Computed values

Q: What does r2SCAN+DMFT on the frontier bands at 600 K with U = 3.7 eV and J = 0.46 eV give for Ga₄VO₈ [C2/m, #12] (u: 3.7, j: 0.46, bands: r2scan, kelvin: 600)?
A: The instantaneous local moment √⟨m_z²⟩ from DMFT for the frontier bands is 1 μB.

Task: estimate the r2SCAN+DMFT on the frontier bands at 600 K result for Li₂RhO₃ [C2/m, #12] (bands: r2scan, kelvin: 600).
Answer: instantaneous local moment √⟨m_z²⟩ from DMFT for the frontier bands 1 μB

Task: estimate the r2SCAN+DMFT on the frontier bands at 600 K result for GeV₂O₆ [P-1, #2].
Answer: instantaneous local moment √⟨m_z²⟩ from DMFT for the frontier bands 1 μB

Q: What does r2SCAN+DMFT on the frontier bands at 600 K give for MgMo₂O₄ [Fd-3m, #227]?
A: The instantaneous local moment √⟨m_z²⟩ from DMFT for the frontier bands is 2.92 μB.

Task: estimate the r2SCAN+DMFT on the frontier bands at 600 K result for zircon-type HoCrO₄ (remark: 4f moments left out).
Answer: instantaneous local moment √⟨m_z²⟩ from DMFT for the frontier bands 1 μB

Task: estimate the r2SCAN+DMFT on the frontier bands at 600 K with U = 2.7 eV result for pyrochlore Lu2V2O7 [Fd-3m] (u: 2.7, bands: r2scan, kelvin: 600).
Answer: instantaneous local moment √⟨m_z²⟩ from DMFT for the frontier bands 1 μB

Task: estimate the r2SCAN+DMFT on the frontier bands at 600 K result for BaV₃O₈ [P2₁/m, #11].
Answer: instantaneous local moment √⟨m_z²⟩ from DMFT for the frontier bands 1 μB